Simulation summary

[learned potential, on a structure that it relaxed and DFT didn't] SrLaGa3O7(221) surface (Cmm2): ΔE_H* (MLFF energy and relaxation, not DFT-relaxed) = -0.69 eV
[learned potential, on a structure that it relaxed and DFT didn't] spinel AlV2O4(100) surface (Fd-3m), slab: large: ΔE_H* (MLFF energy and relaxation, not DFT-relaxed) = -0.86 eV